When the reaction (MeCp)* + O* → cyclo[C(CH2)CHCHCHCH]* + OH* on Ru(0001) is calculated with rev-vdW-DF2 (remark: this method missed its lab check), the energy barrier measured from the isolated adsorbed reactants is 1.25 eV.
We ran optB88-vdW//rev-vdW-DF2 on the reaction Mo(CH2CHCH2)Cp(CO)2* + H* → MoCp(CO)2* + CH3CHCH2* on Mo(111) (remark: the same calculation in rev-vdW-DF2 missed its lab check; the path may rise further; only an estimate, as no saddle converged) and found that its energy barrier measured from the isolated adsorbed reactants is 0.87 eV.